Simulation summary

When ZrTe4 (P2_1/m) is calculated with r2SCAN meta-GGA, the ΔHf is -0.67 eV per atom. We ran r2SCAN+rVV10 on Bi2Pd2Ba (P2_1/m) and found that its mean atomic volume is 26.0 Å3/atom. When IrAsSe (P2_13) is calculated with HSE06 hybrid DFT, the calculated direct band gap is 2.53 eV and the calculated energy gap including spin-orbit interaction is 2.08 eV. We ran r2SCAN+U on Ni2AlO2(BO3) (Pbam) and found that its K0 is 205 GPa.